Calculated properties

Calculations on Au2Y (I4/mmm) with r²SCAN with the RPA's correction yield a mean energy of a vacancy set including the random-phase approximation correction of 1.63 eV. Calculations on Pd2TiIn (Fm-3m) with r²SCAN with the RPA's correction yield a mean energy of a vacancy set including the random-phase approximation correction of 1.31 eV. With r²SCAN with the RPA's correction, we obtain for PdCdSb (F-43m) a mean energy of a vacancy set including the random-phase approximation correction of 1.28 eV. Calculations on Au5Rb (P6/mmm) with r²SCAN with the RPA's correction yield a mean energy of a vacancy set including the random-phase approximation correction of 0.83 eV.